First-principles data

crystal & case & theory & remark & segregation energy from the eighth atomic layer to the top atomic layer, with that site's H gone to the gas as ½ H2 (negative if favourable) [eV] \\
\hline
H-covered Ge(111) & neutral S atom on Ge's site, 1.25 nm² cell & r2SCAN+rVV10 & this method missed its lab check & -1.26 \\